Calculated properties

We ran r²SCAN on Mg₂Ni₃O₅ (C2/m) and found that its largest atomic magnetic moment is 1.64 μ_B.
We ran r²SCAN on CsPd₃Tl₃Pb₂ (P-3m1) and found that its formation energy is -0.23 eV per atom.
When MnCrB₂O₅ (P-1) is calculated with r²SCAN+U+rVV10, the formation energy is -2.34 eV per atom.
When Yb₃Ga₄Al₅ (P4/mmm) (compare: mixture) is calculated with LDA against the same mixture, the LDA decomposition energy (compound minus competing-phase mixture) is -14 meV atom⁻¹.